First-principles data

Within RPA@r2SCAN, Hf5Ta (space group P-62m) is found to have a formation energy of 0.09 eV per atom. B6N3As2Sb (space group Cm) was studied in optB88-vdW (remark: doubtful: it includes the strain energy of another functional's geometry), where its formation energy equals -0.01 eV per atom. CsAgGeF6 (space group P312) was studied in PET-MAD-S 1.6 (machine-learned potential), where its formation energy equals -2.53 eV per atom. LuYO4 (space group Cm) was studied in DFT-r2SCAN, where its formation energy equals -3.27 eV per atom. Within DFT-PBEsol, Mg2ZrTiO6 (space group P4/mmm) is found to have a formation energy of -2.57 eV per atom. Within MACE-MPA-0 (machine-learned potential), HfTi2PdNi3P4 (space group Pm) is found to have a formation energy of -0.92 eV per atom. Within DFT-r2SCAN, Mg4ZrTiFe2Rh8 (space group I4/mmm) (remark: doubtful: it includes the strain energy of another functional's geometry) is found to have a formation energy of -0.63 eV per atom. Within r2SCAN+D3(BJ), ZrTeFI (space group P1) is found to have a formation energy of -1.94 eV per atom. Within SOGGA, Zn2In2GaGe (space group P-1) (P-1-ordered, unlike-pair fraction 33%) (remark: doubtful: it includes the strain energy of another functional's geometry) is found to have a formation energy of 0.06 eV per atom. Within N12, Ag2ZnSnSe3Te (space group Cm) is found to have a formation energy of -0.26 eV per atom. La3GeN2 (space group I4/mmm) was studied in DFT-PBEsol, where its formation energy equals -1.07 eV per atom. Au3Hg4 (space group I4/mmm) was studied in MS-PBEl (remark: doubtful: it includes the strain energy of another functional's geometry), where its formation energy equals 0.10 eV per atom. ZrRuCoMg (space group F-43m) was studied in DFT-HSE06 (remark: doubtful: a missing or small moment may come from starting with too little spin, or none), where its formation energy equals -0.20 eV per atom. Within DFT-r2SCAN, Sc2AlNbO7 (space group C2/m) (C2/m-ordered, unlike-pair fraction 100%) is found to have a formation energy of -3.44 eV per atom. Within r2SCAN+rVV10, 2H-WTe2 (space group P63/mmc) is found to have a formation energy of -0.08 eV per atom. Measurements on WTe2 (Pmn21) find a formation enthalpy of -38 kJ/mol (single crystal, 298.15 K, fluorine combustion calorimetry). Ti8PdAuZn2 (space group I4/mmm) was studied in DFT-r2SCAN, where its formation energy equals -0.31 eV per atom. YNi2In (space group P6_3/mmc) was studied in BEEF-vdW, where its formation energy equals -0.40 eV per atom. Sc5RuPd4 (space group P4/mmm) was studied in DFT-HSE06, where its formation energy equals -1.03 eV per atom. Within rev-vdW-DF2, ordered TiSe1.2Te0.8 (space group P-3m1) (remark: doubtful: it includes the strain energy of another functional's geometry) is found to have a formation energy of -0.99 eV per atom. Within RPA@r2SCAN, MoAg (space group Pmma) is found to have a formation energy of 0.51 eV per atom. Within revTPSS, MoMg6 (space group Fm-3m) is found to have a formation energy of 0.30 eV per atom. In5GaSb3As3 (space group Cm) was studied in MACE-MPA-0 (machine-learned potential), where its formation energy equals -0.17 eV per atom. Within r2SCAN+rVV10, SrCoF6 (space group R-3m) is found to have a formation energy of -2.81 eV per atom. Within r2SCAN+rVV10, Ir4AgCu (space group Amm2) (remark: doubtful: it includes the strain energy of another functional's geometry) is found to have a formation energy of 0.35 eV per atom.